According to harmonic transition-state theory on r2SCAN+rVV10//rev-vdW-DF2, the decomposition of surface-bound (CH3)2NNH2 to surface-bound CH3N(CH2)NH2 and H on Mo(110) with 1.7 coadsorbed C6H6 per nm² (supercell area of 1.75 nm²) (remark: the same calculation in rev-vdW-DF2 missed its lab check on clean surfaces' barriers; may be too fast, as any rise to the separated fragments isn't counted) has a decadic logarithm of the forward rate coefficient in s⁻¹ at 200 °C of 10.0, a decadic logarithm of the forward rate coefficient in s⁻¹ at 300 °C of 10.5 and a decadic logarithm of the forward rate coefficient in s⁻¹ at 400 °C of 10.8. According to DD-PBE0 on HSE06 geometries, gallium-site tungsten in α-GaN (charge +1, spin 1, about C3v symmetry, nucleus: N with 4 Ga at 1.93 to 1.96 Å, 4.48 Å from the atom with the most spin, mean of 6 alike) has an isotropic ¹⁴N hfcc of 0.68 MHz, a ¹⁴N anisotropic hyperfine constant b (A∥ = a + 2b) of 0.11 MHz, a ¹⁴N NQCC of 0.08 MHz and an atomic spin population (Voronoi partitioning) of 0.003 electrons.